Simulation summary

CuSn2Sb3 (Cc), Bi_Sn (site 2 of 2), substitution level 1/12 by GGA-PBEsol -> N(E) within ~0.4 eV of E_F 0.226 states/eV per atom
PtAgBi6 (R-3), Cd_Ag, substitution level 1/4 by HSE06 hybrid DFT (remark: doubtful) -> N(E) within ~0.4 eV of E_F 0.399 states/eV per atom
MnFeAs (F-43m), Mg substituting for Mn, 1 in 8 by optB86b-vdW (remark: doubtful) -> N(E) within ~0.4 eV of E_F 0.842 states/eV per atom, DOS spin polarization near E_F 76.29 %, total spin moment m_s of the cell 11 μ_B, largest on-site spin moment 2.874 μ_B
TaW3S7Te (P3m1), Se_S (site 3 of 7), substitution level 1/28 by DFT-LDA -> N(E) within ~0.4 eV of E_F 0.215 states/eV per atom
delta-AuSn (P63/mmc), Cr_Au, substitution level 1/16 by optB88-vdW (remark: doubtful) -> N(E) within ~0.4 eV of E_F 0.366 states/eV per atom, total spin moment m_s of the cell 4.352 μ_B
Zr3N2 (R-3c), Zr_i[0], 30-atom simulation cell by r2SCAN meta-GGA -> N(E) within ~0.4 eV of E_F 0.462 states/eV per atom
Ta3W (P4/mmm) by GGA-PBEsol -> N(E) within ~0.4 eV of E_F 1.064 states/eV per atom
WAl4 (Cm), Ta_W (10-fold site), substitution level 1/6 by GGA-PBEsol -> N(E) within ~0.4 eV of E_F 0.336 states/eV per atom
Au3Ag2In3 (C2/m), Pb_In (next to 4 Ag and 6 Au), substitution level 1/9 by WC -> N(E) within ~0.4 eV of E_F 0.300 states/eV per atom
HfPtPd2 (P4/mmm), Hf_Pt[0], 32-atom simulation cell by GGA-PBEsol (remark: doubtful: the average over energy may be far from the value at the Fermi level itself, and can even change the other way) -> N(E) within ~0.4 eV of E_F 0.347 states/eV per atom
MgYGe (I4/mmm), Sn substituting for Ge, 1 in 10 by r²SCAN+SOC -> N(E) within ~0.4 eV of E_F 0.317 states/eV per atom
SrYAu2Zn2 (C2/m) by r2SCAN meta-GGA -> N(E) within ~0.4 eV of E_F 0.607 states/eV per atom, G_VRH 21.09 GPa, E_Hill 57.14 GPa, Voigt-Reuss-Hill Poisson ratio ν_VRH 0.354, longitudinal sound velocity v_l (polycrystalline) 3.323 km/s, transverse wave speed c_T in a polycrystalline solid 1.578 km/s
Hf2TaMoNb2 (Imma) by GGA-PBEsol -> N(E) within ~0.4 eV of E_F 1.281 states/eV per atom, energy of mixing ΔE_mix (reference states: HfTaNb and HfMoNb, both in space group P4/nmm) 15.95 meV/atom
SnSi5C2Ge4 (P1), V_Ge[0] (site 2 of 4), 24-atom simulation cell by HSE06 hybrid DFT -> N(E) within ~0.4 eV of E_F 0.158 states/eV per atom
rock-salt GaTe (Fm-3m) by GGA-PBEsol -> N(E) within ~0.4 eV of E_F 0.376 states/eV per atom
BaPd5 (P6/mmm) by HSE06 hybrid DFT -> N(E) within ~0.4 eV of E_F 0.629 states/eV per atom
Zn3GeSb4 (I-42m), neutral Ge-on-Zn antisite (site 1 of 2), 32-atom cell by SCAN+rVV10 -> N(E) within ~0.4 eV of E_F 0.377 states/eV per atom
CoIn8 (P31m) by vdW-DF2 -> N(E) within ~0.4 eV of E_F 0.542 states/eV per atom
Sr2IrAuIn4 (Amm2) by AM05 -> N(E) within ~0.4 eV of E_F 0.478 states/eV per atom
Ta4Se3S5 (Cm) by HSE06+D3(BJ) -> N(E) within ~0.4 eV of E_F 0.364 states/eV per atom, energy of mixing ΔE_mix (reference states: TaS2 and TaSe2, both in space group R-3m) 1.515 meV/atom
Y6AuSe5 (C2/m) by r2SCAN meta-GGA -> N(E) within ~0.4 eV of E_F 0.351 states/eV per atom
TaN (tantalum mononitride) (P-62m), Pd_Ta (3-fold site), substitution level 1/18 by HISS -> N(E) within ~0.4 eV of E_F 0.152 states/eV per atom
Sn4SiGe5 (Cm), Si_Sn[0] (site 2 of 4), 30-atom simulation cell by HSE06 hybrid DFT -> N(E) within ~0.4 eV of E_F 0.033 states/eV per atom
Sr2CaNbO6 (P21/c), V_Nb[0], 40-atom simulation cell by r²SCAN+rVV10 -> N(E) within ~0.4 eV of E_F 0.237 states/eV per atom
HfTiNi2Ge4 (P4mm), Zr_Hf, substitution level 1/4 by r2SCAN meta-GGA -> N(E) within ~0.4 eV of E_F 0.643 states/eV per atom
Mg3Pt12Ge (P4/mmm), Cu_Mg (site 1 of 2), substitution level 1/6 by GGA-PBEsol -> N(E) within ~0.4 eV of E_F 0.695 states/eV per atom
Sc2TiRh5B2 (P4/mbm), La substituting for Sc, 1 in 8 by HSE06 hybrid DFT -> N(E) within ~0.4 eV of E_F 0.202 states/eV per atom
Ti5In11 (P4mm) by DFT-LDA -> N(E) within ~0.4 eV of E_F 0.600 states/eV per atom
MgHf2Pd9 (P4/mmm) by TM -> N(E) within ~0.4 eV of E_F 0.545 states/eV per atom
BaIr (P63/mmc), V_Ir[0] (site 1 of 2), 32-atom simulation cell by r2SCAN meta-GGA -> N(E) within ~0.4 eV of E_F 1.104 states/eV per atom
CaZnIn5 (P4/mmm), Pb_In (12-fold site), substitution level 1/20 by HSEsol -> N(E) within ~0.4 eV of E_F 0.339 states/eV per atom
Mn4AlC2As (P-6m2) by AM05 -> N(E) within ~0.4 eV of E_F 0.665 states/eV per atom, DOS spin polarization near E_F -16.21 %, largest on-site spin moment 1.902 μ_B